Simulation summary

formula, system, theory, remark, Zr 3d5/2 binding energy shift relative to the substrate peak [eV]
"hydroxylated monoclinic ZrO2(-111), with 4.5 bridging OH per nm²", "surface Zr atom (bonded to 7 O, and to F of the adsorbate; 0.9 Å below the adsorbate-free surface's top heavy atom) beside reacted XeF2 (split into Xe (with no bond to the surface) and 2 × F (on Zr)), coverage 0.75 per nm²", PBEsol ΔSCF on r2SCAN+rVV10 geometries, "its lab check passed, but had no case like this; other products may be lower; less sure for a transition metal in a compound", 0.30